Within WC, zinc-blende ZnS (F-43m) (at 3 GPa) is found to have a hole mass (harmonic mean over directions) of 0.355 m_e. Measurements on ZnS (zincblende, F-43m) at ambient pressure find a hole mass of 0.59 m_e (300 K).